DFT results

With PW6B95-D3(BJ)//ωB97X-D3(BJ), we obtain for the gas-phase ligand exchange CrO2Cl2 + BH3 → CrH(O)2Cl + BH2Cl (remark: not checked against measurements; a species has a lower, rearranged form) a reaction enthalpy at 298 K of -12.3 kJ/mol.

Calculations on the gas-phase reaction Pt(acac)2 + NH3 → Pt(NH2)(acac) + Hacac (acac: acetylacetonato) with ωB97M-V//PBE0-D3(BJ) (remark: not checked against measurements) yield a reaction enthalpy at 298 K of 163.8 kJ/mol, a Gibbs energy of reaction at 298 K and 1 bar of 144 kJ/mol, a Gibbs energy of reaction at 500 K and 1 bar of 130 kJ/mol and a Gibbs energy of reaction at 700 K and 1 bar of 115 kJ/mol.

With ωB97M-V//ωB97X-D3(BJ), we obtain for the gas-phase addition MoOF4 + SiH2Cl2 → Mo(SiH2ClO)ClF4 (remark: not checked against measurements) a reaction enthalpy at 298 K of 39.8 kJ/mol, a Gibbs energy of reaction at 100 °C and 1 bar of 98.2 kJ/mol, a Gibbs energy of reaction at 200 °C and 1 bar of 114.8 kJ/mol, a Gibbs energy of reaction at 300 °C and 1 bar of 131.3 kJ/mol and a Gibbs energy of reaction at 400 °C and 1 bar of 147.8 kJ/mol.

Calculations on the vapor-phase ligand metathesis of ScCl3 with AlH(CH3)2 giving ScHCl2 and Al(CH3)2Cl with r2SCAN-D4//ωB97X-D3(BJ) (remark: not checked against measurements) yield a reaction enthalpy at 298 K of 52.9 kJ/mol.

With optB88-vdW//PBE0-D3(BJ), we obtain for the gas-phase reaction Si(CH3)3(OCH(CH2N(CH3)2)(CH3)) → CH3N(CH3)CH2C(CH3)O + SiH(CH3)3 (remark: not checked against measurements) a reaction enthalpy at 298 K of 149.8 kJ/mol.

With ωB97M(2)//PBE0-D3(BJ), we obtain for the gas-phase reaction TiMe4 + NH3 → TiMe3(NH2) + CH4 (remark: not checked against measurements) a reaction enthalpy at 298 K of -115.6 kJ/mol.

Calculations on the gas-phase reaction Zn(OiPr)2 → Zn(OH)(OiPr) + propene with ωB97M-V//PBE0-D3(BJ) (remark: not checked against measurements) yield a reaction enthalpy at 298 K of 57.0 kJ/mol, a Gibbs energy of reaction at 298 K and 1 bar of 0.0 kJ/mol, a Gibbs energy of reaction at 500 K and 1 bar of -41 kJ/mol and a Gibbs energy of reaction at 700 K and 1 bar of -82 kJ/mol.

With ωB97M(2)//PBE0-D3(BJ), we obtain for the gas-phase reaction SiBr3CH3 → SiBr2CH2 + HBr a reaction enthalpy at 298 K of 332.8 kJ/mol.